Simulation summary

Task: estimate the r²SCAN result for the point defect Au$_{Cu}$ in CuFe$_2$Sc$_5$ in Fmmm, orthorhombic (1/4 substitution).
Answer: DOS near E$_F$ (about ±0.4 eV) 1.061 states/eV per atom

Task: estimate the LDA result for the (110) surface plane of TaRb$_3$Se$_2$Po$_2$ in Fmm2, orthorhombic (thickness t = 17.0 Å).
Answer: CBM depth below vacuum 3.4 eV

Task: estimate the GGA-PBEsol result for the (110) surface plane of Al$_2$NiPt in Fm-3m, cubic (thickness t = 6.3 Å).
Answer: electron work function 4.8 eV

Task: estimate the GGA-PBEsol result for a thin film exposing the (100) face of Mn$_2$HfP$_2$ (roughly 8 angstroms thick, using the ordered phase's crystallographic axes).
Answer: DOS near E$_F$ (about ±0.2 eV) 0.907 states/eV per atom, spin polarization near E$_F$ -26.75 % and largest local magnetic moment (spin contribution) 1.793 Bohr magnetons